Simulation summary

| crystal | case | functional | remark | defect–domain-wall binding energy (positive = attractive) [eV] | absolute value of the defect energy difference between the two domains [eV] |
|---|---|---|---|---|---|
| proton bound to O at the head-to-tail 90° domain wall on (101) in tetragonal PbTiO3 | defect coordinates (0, 0.5, 0.5) referred to the nonpolar parent cell, charge q = +1, wall coverage of one defect per 89 Å² | LDA on r2SCAN+rVV10 geometries | not checked against measurements; the periodic cell distorts the wall's potential step; uncorrected for its images' field, which can attract the wall | 0.063 | 0.021 |